First-principles data

1. monoclinic Sc₃Si₄Bi₃ (C2/m, monoclinic): r2SCAN+rVV10 ΔHf -0.47 eV/atom
2. trigonal SnNiTe₃ (P3, trigonal): r2SCAN+rVV10 (remark: the magnetic order is undecided) maximum local magnetic moment 0.21 Bohr magnetons, saturation magnetization 0.01 T, absolute value of the spin polarization at EF 2 %
3. tetragonal TcSnBa₂O₆ (P4/mmm, tetragonal): r2SCANh calculated VBM–CBM gap 1.63 eV
4. tetragonal AlFe₄GeSi₄ (P4/mmm, tetragonal): r2SCAN meta-GGA shear modulus G 128 GPa, modulus of elasticity 316 GPa
5. trigonal Hg₂Te (P3₁21, trigonal): r2SCAN+rVV10 net spin moment 0.00 μB per atom
6. rhombohedral IrHfSiTe₆ (R-3m, rhombohedral): r2SCAN+rVV10 net spin moment 0.00 μB per atom
7. cubic InCu₆ (Fm-3m, cubic): r2SCAN meta-GGA net spin moment 0.00 μB per atom
8. rhombohedral Ni₃BIO₈ (R-3m, rhombohedral): r2SCAN+U maximum local magnetic moment 1.69 Bohr magnetons, saturation magnetization 0.00 T, lowest energy among non-FM spin configurations, referenced to FM -3 meV per magnetic atom
9. NdInVN3 (P4/nmm): r2SCAN meta-GGA (remark: 4f moments left out) net spin moment 0.00 μB per atom
10. BaTcSiO5 (Pnnm): HSE06 hybrid DFT calculated VBM–CBM gap 2.98 eV
11. hexagonal FeRe₂B₆ (P6₃/mmc, hexagonal): r2SCAN meta-GGA shear modulus G 268 GPa, modulus of elasticity 630 GPa
12. tetragonal Fe₃Ge (112) surface (I4/mmm, tetragonal): r2SCAN+rVV10 work function Φ 4.74 eV